## interface of AlGaN (Al fraction 0.375) with In0.3125Al0.4375Ga0.25N grown on In0.0625Ga0.9375N(0001)
HSE06 + spin-orbit coupling results
remark: this method failed a lab check: barrier for holes
hole barrier from the first layer into the second: -0.140 eV

## interface of InSb with InAlSb (In fraction 0.75) grown on In0.75Al0.25Sb(110)
HSE06 + spin-orbit coupling results
hole barrier from the first layer into the second: 0.173 eV
computed first layer's gap: 0.143 eV

## AlN/In0.125Al0.875N on AlN(0001)
HSE06 + spin-orbit coupling results
remark: this method failed a lab check: barrier for holes
hole barrier from the first layer into the second: -0.226 eV

## interface of SiSn (Sn fraction 0.09375) with Si0.59375Ge0.375Sn0.03125 grown on Ge(001)
HSE06 + spin-orbit coupling results
remark: the electron barrier from the first layer into the second missed its lab check
hole barrier from the first layer into the second: -0.149 eV
computed first layer's gap: 0.662 eV

## In0.1875Al0.8125N/In0.0625Al0.125Ga0.8125N on GaN(0001)
HSE06 + spin-orbit coupling results
remark: this method failed a lab check: barrier for holes
hole barrier from the first layer into the second: -0.399 eV

## interface of LaScO3 with LaLu0.75Y0.25O3 grown on Ba0.5Pb0.5HfO3(001)
a dielectric-dependent hybrid + spin-orbit coupling results
remark: the hole barrier from the first layer into the second missed its lab check
hole barrier from the first layer into the second: -0.043 eV

## interface of Ge with SiSn (Sn fraction 0.125) grown on Ge(001)
HSE06 + spin-orbit coupling results
remark: the electron barrier from the first layer into the second missed its lab check
hole barrier from the first layer into the second: 0.464 eV
computed second layer's gap: 0.733 eV

## interface of In0.125Al0.1875Ga0.6875N with In0.1875Al0.0625Ga0.75N grown on ZnO(0001)
HSE06 + spin-orbit coupling results
remark: this method failed a lab check: barrier for holes
hole barrier from the first layer into the second: -0.145 eV